When AlCoMn2 [P4mm, #99] is calculated with r2SCAN, the principal EFG component Vzz at the Co site is 0.70 ×10²¹ V/m², the Co-site field-gradient asymmetry parameter is 0.00, the magnitude of the Co quadrupole coupling constant is 7.06 MHz, the Co NQR frequency ν_NQR (highest line) is 1.51 MHz, the principal EFG component Vzz at the Al site is -0.29 ×10²¹ V/m² and the Al-site field-gradient asymmetry parameter is 0.00.

We ran r2SCAN on InAuPt2 [I4/mmm, #139] and found that its principal EFG component Vzz at the In site is -5.33 ×10²¹ V/m², its In-site field-gradient asymmetry parameter is 0.00, its magnitude of the In quadrupole coupling constant is 99.4 MHz and its In NQR frequency ν_NQR (highest line) is 16.6 MHz.

We ran r2SCAN on BaAlSn [Pnma] and found that its σ_abs/V for a small spherical nanoparticle in water at λ = 400–700 nm is 13 μm²/μm³ and its σ_abs/V for a small spherical nanoparticle in water at λ = 700–1350 nm is 6.3 μm²/μm³.

When YbTm2Se4 [Pnma, #62] is calculated with r2SCAN+rVV10, the average partial charge on thulium by Bader partitioning is 1.89 e, the average partial charge on ytterbium by Bader partitioning is 1.55 e and the average partial charge on selenium by Bader partitioning is -1.33 e.

When PdLi2H2 [I4/mmm, #139] is calculated with r2SCAN, the lightness in the CIE L*a*b* color space is 80, the CIELAB red-green coordinate a* is -2, the color parameter b* is 12 and the chroma C* is 12.

We ran r2SCAN on RuNi2Sc8 [C2/m, #12] and found that its dip position in the reflection spectrum is 510 nm and its reflectance at the dip is 45 %.

When IrTeSe2 [P1] is calculated with r2SCAN, the average partial charge on iridium by Bader partitioning is -0.01 e, the average partial charge on tellurium by Bader partitioning is 0.36 e and the average partial charge on selenium by Bader partitioning is -0.18 e.

When Ni16Zr6Ge7 [Fm-3m, #225] is calculated with r2SCAN, the mean atomic volume is 13 A^3/atom.

We ran r2SCAN on SnAg6Mg8 [R-3, #148] and found that its resistivity–mean free path product along the worst axis is 18.9 ×10⁻¹⁶ Ω m².

When C11H9N5OS [P-1, #2] is calculated with r2SCAN+rVV10, the occupation n_2p per C atom is 2.7, the occupied C 2p band centre relative to the VBM is -5.26 eV, the occupation n_1s per H atom is 0.7, the occupied H 1s band centre relative to the VBM is -6.28 eV, the occupation n_2p per O atom is 4.3 and the occupied O 2p band centre relative to the VBM is -6.58 eV.

When La4Ir2Sb [Cmcm] is calculated with r2SCAN, the average partial charge on lanthanum by Bader partitioning is 1.36 e, the average partial charge on iridium by Bader partitioning is -1.88 e and the average partial charge on antimony by Bader partitioning is -1.68 e.

We ran r2SCAN on Zn3CuZr2 [P63/mmc, #194] and found that its DOS(EF) is 0.45 per eV per atom.